C-segregated Ru(0001)/TiN(001) coincidence interface, area per solute 1.01 nm², supercell with 16:11 surface cells, rotation angle 4.3°, in-plane strains in TiN of 3.1% and -0.2%; r²SCAN (remark: not checked against measurements; an idealized interface, with no sites tried inside the TiN); segregation energy from interstitial solution in bulk ruthenium to the energetically most favourable site (negative if bound): -1.04 eV